DFT results

Crystal; Symmetry; Functional; Remark; Energy of mixing from Ni3Ag6In2 and Ni3Ag6Sb2 in the C2/m structure [meV/atom]
InAg6Ni3Sb; Cm; PBEsol; doubtful: the cell and its end members may not have kept one structure; -1.207